Calculated properties

Y2Cu2In (P4/mbm) (under uniaxial strain of +1.6% in the [110] direction) was studied in PET-MAD-S 1.6 (machine-learned potential), where its energy relative to the unstrained cell equals 1.175 meV/atom and its uniaxial stress, positive in tension equals 1.132 GPa.

PtIr3Al4 (Im-3m) was studied in hybrid DFT (HSE06), where its lowest optical phonon at the zone centre (negative if imaginary) equals 89.21 cm⁻¹.

XeC2O4F2 (C2/m) was studied in HSE06+D3(BJ), where its calculated smallest direct gap equals 4.923 eV.

KAuCdS2 (P2/c) (under uniaxial strain of +1% in the [100] direction) was studied in DFT-PBEsol, where its electron effective mass equals 0.41 electron masses.